First-principles data

SiF2I2 adsorbed on Ru/Si-terminated CsCl-type RuSi(110) / rev-vdW-DF2 (remark: an adsorbed state has a lower form, perhaps behind a barrier) / shortest bond from adsorbate I to surface Ru: 2.83 Å / F-Si bond length within the adsorbate: 1.59 Å / Si-I bond length within the adsorbate: 2.48 Å
HI adsorbate on Ru(0001) / rev-vdW-DF2 (remark: some starts fell apart, so it may be short-lived) / shortest bond from adsorbate I to surface Ru: 2.68 Å / I-H bond length within the adsorbate: 1.68 Å